Simulation summary

DFT (r2SCAN) run on Na3Pt10Si5 [R32], Ag substituting for Pt (site 1 of 3), 1 in 20 finished: ΔE_sub = 0.6 eV
DFT-PBEsol run on In6YZr5 [No. 71] finished: bulk modulus K = 95 GPa
vdW-DF-C09 run on CuPtTe4 [No. 10], V_Te[0] center (next to 1 Cu and 2 Pt), 48-atom supercell, elemental reference states (remark: doubtful: it includes the strain energy of another functional's geometry) finished: defect formation energy = 1.9 eV
EAM (force field) run on Cu4Pt3 [No. 12] finished: softest optical mode frequency at q = 0 (negative if unstable) = 57.73 cm⁻¹
DFT (r2SCAN) run on TiIr2In [P4/mmm], neutral N interstitial, 32-atom cell finished: maximum host-atom displacement = 0.430 Å
PET-OMAD-S (machine-learned potential) run on AgAu2Mg4Rh [No. 166], Cd_Mg center (next to 3 Ag, 4 Au, 6 Mg and 1 Rh), 1-in-16 replacement finished: ΔE_sub = 0.6 eV
DFT (r2SCAN) run on Cu2Ge3O8 [No. 12], (100)-oriented surface, 4.8 Å thick layer (remark: not the ground state) finished: surface energy σ = 0.7 J/m^2
DFT (LDA) run on Ag4Cu3 [No. 166], V_Cu[0] center (next to 12 Cu), 28-atom supercell, Ag-rich conditions (remark: doubtful: it includes the strain energy of another functional's geometry) finished: defect formation energy = 1.7 eV
PET-MAD-S 1.6 (machine-learned potential) run on CoN3Ra [No. 12], (010)-oriented surface, 8.9 Å thick layer finished: surface energy σ = 0.5 J/m^2
r2SCAN+rVV10 run on Sc4ZrNi5 [P4/mmm], (110) surface, 6.6 Å film finished: work function Φ = 3.7 eV
SevenNet-l3i5 (machine-learned potential) run on Pt2GeSn [Pmmn] finished: isotropic shear modulus μ (Hill approximation) = 23.97 GPa, E_Hill = 67.53 GPa, isotropic Poisson ratio (VRH) = 0.409, speed of sound (longitudinal, polycrystalline) = 3.522 km s⁻¹, transverse sound velocity vt of the polycrystalline aggregate = 1.385 km s⁻¹, θD from the mean sound velocity = 174.2 K
DFT-PBEsol run on AgAl3Ge2Sc3 [No. 189] (remark: without LO-TO splitting) finished: ω_max(Γ) = 334 cm⁻¹
DFT (r2SCAN) run on Ta2NbB6 [P-31m] finished: a = 5.355 Å, lattice parameter c = 3.317 Å
DFT (r2SCAN) run on NiPt4U [No. 216] finished: average volume per atom = 17 Å^3/atom
vdW-DF3-opt2 run on Ba2Pt, (11-20)-oriented slab, about 9 Å thick, with copper in place of the outermost platinum (remark: doubtful) finished: density of states within about 0.2 eV of the Fermi energy = 0.937 states/eV per atom
DFT-PBEsol run on AgLaMgY [No. 99], Pb_Mg center, 1-in-8 replacement finished: ΔE_sub = -1.2 eV
optB86b-vdW run on CaMg8 [No. 139], Cd_Mg center (next to 1 Ca and 11 Mg), 1-in-24 replacement finished: density of states within about 0.4 eV of the Fermi energy = 0.485 states/eV per atom
DFT-PBEsol run on V5Al [Cmmm], (100) surface, 4.3 Å film finished: density of states within about 0.2 eV of the Fermi energy = 1.214 states/eV per atom
hybrid DFT (HSE06) run on As2MgSb2Si2Zn [No. 5] finished: bulk modulus K = 59 GPa
hybrid DFT (HSE06) run on La2Ni2Sn [No. 127] finished: theoretical energy band gap = 0.0 eV
PET-OMAD-S (machine-learned potential) run on CuPt2 [No. 62], (001)-oriented surface, 4.1 Å thick layer finished: surface energy σ = 1.9 J/m^2
hybrid DFT (HSE06) run on GaAlBAs3 [Cm], Si substituting for As (site 1 of 3), 1 in 18 finished: theoretical largest Eg near the Fermi energy = 0.898 eV, theoretical electronic gap between occupied and empty levels = 0.000 eV
SOGGA run on NiPTa [No. 62] finished: density of states within about 0.4 eV of the Fermi energy = 0.341 states/eV per atom
DFT (r2SCAN) run on Os3RuTa12 [No. 139] finished: reflectivity at 589 nm = 53.09 %, refractive index n (λ = 589 nm) = 3.410, k (589 nm) = 3.103, refractive index n (λ = 193 nm) = 1.824, k (193 nm) = 3.112
vdW-DF-cx run on Pb5S4Se4Sn2Tl [No. 1], near configuration (remark: doubtful: it includes the strain energy of another functional's geometry) finished: defect pairing energy (negative when pairing is favourable) = 0.119 eV
hybrid DFT (HSE06) run on Ca4F2O3 [No. 12], S_O center (6-fold site), 1-in-9 replacement finished: ΔE_sub = 2.4 eV
DFT (LDA) run on Ti3Mo2, (0001) film, about 9 Å thick ({111} on the underlying cubic axes), with V for the outermost Ti finished: total magnetic moment per atom = 0.0 μ_B/atom
PBEsol+DMFT run on Co4Ge6Mg [No. 121], (001)-oriented surface, 4.3 Å thick layer finished: max. long-lived d moment (PM state) = 0.300 Bohr magnetons, largest instantaneous d-electron local moment = 1.385 Bohr magnetons, mass enhancement m*/m = 1.425
DFT (r2SCAN) run on AuC2Nb4Si [No. 187], N_C center, 1-in-8 replacement finished: density of states within about 0.4 eV of the Fermi energy = 0.460 states/eV per atom
hybrid DFT (HSE06) run on PdSiTi [No. 62], (110)-oriented surface, 8.0 Å thick layer (remark: doubtful: it includes the strain energy of another functional's geometry) finished: surface energy σ = 2.3 J/m^2
hybrid DFT (HSE06) run on AlAs6In5 [No. 157], V_In[0] center (site 1 of 2), 36 atoms per supercell finished: theoretical electronic gap between occupied and empty levels = 0.000 eV
hybrid DFT (HSE06) run on In3MgRhSc [No. 51], Ta_Sc center, 1-in-4 replacement finished: ΔE_sub = 3.0 eV